DFT results

## substitutional N on an O site near the amorphous HfO2/amorphous InGaZn4O7 interface, 2.9 Å from interface 2 in a-InGaZn4O7, coordinated by 1 Ga and 3 Zn
r2SCAN meta-GGA results
remark: one site in one model; the glass itself may hold the carrier; includes a wider rearrangement of the stack; not converged with the cell's size; its depth differs with its charge; the same calculation in HSE06 missed its lab check
transition level above valence band of amorphous InGaZn4O7 (+5/+4): 0.17 eV
transition level above valence band of amorphous InGaZn4O7 (+4/+3): 1.19 eV
transition level above valence band of amorphous InGaZn4O7 (+3/-1): 1.21 eV

## nitrogen on the oxygen site with added hydrogen near the interface of a-Al2O3 on a-InGaZn4O7, 2.2 Å from interface 1 on the amorphous InGaZn4O7 side
TASK results
remark: one site in one model; one charge is only metastable; the glass itself may hold the carrier; the passivant doesn't stay bonded at the defect; includes a wider rearrangement of the stack; an unsure charge correction; its depth differs with its charge; the same calculation in HSE06 missed its lab check
transition level above valence band of amorphous InGaZn4O7 (+5/+4): -0.04 eV